First-principles data

Crystal; System; Functional; Remark; Intensity-weighted band centre (harmonic) [cm⁻¹]
Si(100)-(2×1), with one OH and one H on each dimer, and every OH on the same side of the row; "band of the N-C stretch of CH3 bonded to N (mixed with the N-C stretch of CH2 bonded to C and N; skeletal bend at Hf bonded to three N and O; the higher in wavenumber of 2 such; 2 modes per cell) at the reacting site after the step O-H* + Hf(NEtMe)4 → O-Hf(NEtMe)3* + HNEtMe, 1.2 nm² cell"; rev-vdW-DF2; the product may have lower forms; 1136